hybrid DFT (HSE06) run on a-N40O20Si40, point defect S_N (remark: this method missed its lab check in oxides; a learned potential made the glass; only 2 of 6 sites gave a value) finished: standard deviation over sites of the vertical charge transition level above the VBM, charge +1 to 0 = 0.30 eV
hybrid DFT (HSE06) run on a-Al25Hf12.5O62.5, point defect Co_i (remark: this method missed its lab check; a learned potential made the glass) finished: standard deviation over sites of the vertical charge transition level above the VBM, charge +4 to +3 = 0.48 eV, standard deviation over sites of the vertical charge transition level above the VBM, charge +3 to +2 = 0.39 eV, standard deviation over sites of the vertical charge transition level above the VBM, charge +2 to +1 = 0.55 eV, standard deviation over sites of the vertical charge transition level above the VBM, charge +1 to +2 = 0.53 eV, standard deviation over sites of the vertical charge transition level above the VBM, charge 0 to +1 = 0.31 eV